Cs2NiO3 (Cmcm)
functional: r2SCAN+U
atomic volume: 19.2 Å^3/atom

orthorhombic ScZrGe₂ (#26)
functional: r2SCAN meta-GGA
ΔHf: -0.87 eV atom⁻¹

monoclinic AuTaCl₇ (#5)
functional: r2SCAN+D4
total magnetic moment per atom: 0.00 μB/atom

cubic V₃Ga (vanadium-gallium) (#225)
functional: r2SCAN meta-GGA
density: 6.62 g/cm^3
ΔE vs. competing phases: -53 meV per atom
atomization energy per atom: 4.49 eV atom⁻¹
expt.: V3Ga (Pm-3n): density = 6.64 g/cm³ (x-ray lattice parameters)

rhombohedral BiAs (bismuth arsenide) (#160)
functional: HSE06 hybrid DFT
theoretical bandgap energy: 0.00 eV

orthorhombic YScGe (#62)
functional: r2SCAN meta-GGA
total magnetic moment per atom: 0.61 μB/atom

Sr2ThP2 (R-3m)
functional: DFT (PBE)
atomic volume: 33.3 Å^3/atom

LuTh2Te7 (P21/m)
functional: r2SCAN+rVV10
ΔHf: -1.27 eV atom⁻¹